Computed values

Crystal & Space group & Case & Functional & Remark & Result \\
\hline
Bi3SbTe6 & R-3m & interstitial Ag, an ordered alloy & r2SCAN+rVV10 & - & net atomic charge of Ag from Bader analysis, defect charge state +1 0.20 e \\
ferroelectric orthorhombic HfO2 & - & silver interstitial & r²SCAN & this charge state isn't settled & net atomic charge of Ag from Bader analysis, defect charge state -5 -0.83 e \\
indium nitride (InN) & - & silver interstitial & r²SCAN & - & net atomic charge of Ag from Bader analysis, defect charge state +1 0.31 e \\